Computed values

Within r²SCAN+SOC, Sr2ThLi2Se5 [C2/m] is found to have a formation energy per atom of -1.98 eV/atom.
Within HISS, cubic potassium silver zirconium selenide (KAg3ZrSe4) [P-43m, cubic] (-0.8% uniaxial strain along [110]) is found to have a lowest zone-center optical phonon frequency (negative if imaginary) of 39.31 cm-1.
tetragonal ordered Hf0.5Ti0.5Sn [P4/mmm, tetragonal] was studied in r²SCAN, where its ρ_0λ along c equals 16.17 10⁻¹⁶ Ω m².
TiCr2 [Fd-3m] (+0.5% uniaxial strain along [111]) was studied in r²SCAN, where its average DOS within approximately ±0.2 eV of the Fermi level equals 0.482 states/eV per atom, its E_strain equals 0.241 meV per atom and its axial stress under uniaxial loading (tensile positive) equals 1.156 GPa.